{"formula": "InGaZnO4", "sg": "P2/m, No. 10", "case": "substitutional Li on the Zn site paired with a Zn-on-Ga antisite, Ga and Zn ordered in rows, charge +1, spin 3/2, about C1 symmetry, nucleus: Zn with 4 O at 1.94 to 1.98 Å, 6.26 Å from the atom with the most spin", "xc": "DD-PBE0 on HSE06 geometries", "eQV_zz/h (⁶⁷Zn) [MHz]": -6.42, "atomic spin population (Voronoi partitioning) [electrons]": 0.015}
{"formula": "hexagonal La2O3", "sg": "P-3m1", "case": "Zn on La's site, charge 0, spin 1/2, about Cs symmetry, nucleus: Zn with 4 O at 2.00 to 2.11 Å, part of the defect, 3.33 Å from the atom with the most spin", "xc": "DD-PBE0 on HSE06 geometries", "remark": "a lower, rearranged state exists", "eQV_zz/h (⁶⁷Zn) [MHz]": 24.0, "atomic spin population (Voronoi partitioning) [electrons]": -0.003}
{"formula": "wurtzite GaN", "sg": "P6_3mc, No. 186", "case": "substitutional Li on the Ga site paired with substitutional Zn on the Ga site, charge -1, spin 1, about Cs symmetry, nucleus: Zn with 4 N at 2.00 to 2.03 Å, part of the defect, 3.29 Å from the atom with the most spin", "xc": "PBEsol on HSE06 geometries", "eQV_zz/h (⁶⁷Zn) [MHz]": 14.3, "atomic spin population (Voronoi partitioning) [electrons]": 0.040}
{"formula": "rutile GeO2", "sg": "P42/mnm", "case": "Zn on Ge's site, charge -1, spin 1/2, about D2h symmetry, nucleus: Zn with 6 O at 1.95 to 2.02 Å, part of the defect and with the most spin", "xc": "DD-PBE0 on HSE06 geometries", "eQV_zz/h (⁶⁷Zn) [MHz]": -41.5, "atomic spin population (Voronoi partitioning) [electrons]": 0.190}
{"formula": "wurtzite ZnO", "sg": "P6_3mc, No. 186", "case": "substitutional Cr on the Zn site, charge +1, spin 3/2, about Cs symmetry, nucleus: Zn with 4 O at 1.95 to 2.03 Å, 3.29 Å from the atom with the most spin, mean of 2 alike", "xc": "r2SCAN on HSE06 geometries", "eQV_zz/h (⁶⁷Zn) [MHz]": 10.6, "atomic spin population (Voronoi partitioning) [electrons]": 0.006}
{"formula": "zinc-blende SiGe", "sg": "F-43m", "case": "interstitial Zn, an ordered alloy, charge +1, spin 1/2, about Td symmetry, nucleus: Zn with 4 Si at 2.50 Å and 6 Ge at 2.83 Å, part of the defect and with the most spin", "xc": "r2SCAN on HSE06 geometries", "eQV_zz/h (⁶⁷Zn) [MHz]": 0.00, "atomic spin population (Voronoi partitioning) [electrons]": 0.209}
{"formula": "rutile SnO2", "sg": "P42/mnm", "case": "F on O's site next to Zn on Sn's site, charge 0, spin 1/2, about Cs symmetry, nucleus: Zn with 4 O at 1.97 to 2.08 Å, part of the defect, 2.3 Å from the atom with the most spin", "xc": "DD-PBE0 on HSE06 geometries", "eQV_zz/h (⁶⁷Zn) [MHz]": 22.6, "atomic spin population (Voronoi partitioning) [electrons]": -0.004}
{"formula": "alpha-Al2O3", "sg": "R-3c, No. 167", "case": "substitutional Zn on the Al site paired with substitutional Zn on the Al site, charge +1, spin 3/2, about C1 symmetry, nucleus: Zn with 6 O at 1.92 to 2.08 Å, part of the defect, 1.99 Å from the atom with the most spin", "xc": "DFT-HSE06", "remark": "the ground state is unsure", "eQV_zz/h (⁶⁷Zn) [MHz]": -17.4, "η_EFG": 0.52, "atomic spin population (Voronoi partitioning) [electrons]": 0.140, "integrated s spin density inside the atomic PAW sphere [electrons]": -0.025, "Np↑ − Np↓ in the atom's PAW sphere [electrons]": -0.021, "d-orbital spin population in the atom's PAW sphere [electrons]": 0.188}